Computed values

Task: estimate the r2SCAN+rVV10 result for 4H-silicon carbide in P6₃mc.
Answer: bulk modulus B_0 230 GPa
In experiments on it, the bulk modulus is 220 GPa (4H, 300 K, adiabatic, from measured elastic constants).

Task: estimate the RPBE result for the (001) surface of ScMoB4 in Immm (slab: large).
Answer: E_ad of S using RPBE -3.38 eV

Task: estimate the r2SCANh result for Mg3Zn12SnSe16 in I-4m2.
Answer: net magnetic moment μ 0.00 μB/atom

Q: What does r2SCAN give for an interstitial fluorine atom (Fᵢ) in Ga₄Mg₈Sr in I4/mmm?
A: The single-atom fluorine binding energy in the host is 5.01 eV, the effective volume of one added fluorine atom is 0.6 Å^3 and the net cell magnetic moment change ΔM for one added F atom is 0.00 Bohr magnetons.